Q: What does DFT (PBEsol) give for the (100) facet of RbNa2SbO4 in I-42m (d_slab = 8.9 Å)?
A: The γ_surf is 0.52 J/m².

Q: What does HSE06 hybrid DFT give for the (11-20) facet of Ba2Pt in R-3m (d_slab = 13.5 Å) (remark: doubtful: it includes the strain energy of another functional's geometry)?
A: The γ_surf is 0.48 J/m².

Q: What does HSE06 hybrid DFT give for the (010) facet of HfNbNiSi2 in C2/m (d_slab = 3.8 Å) (remark: doubtful: it includes the strain energy of another functional's geometry)?
A: The γ_surf is 2.49 J/m².

Task: estimate the DFT (PBEsol) result for the (10-11) facet of ZrGe2O6 in P-31m (d_slab = 12.4 Å).
Answer: γ_surf 1.14 J/m²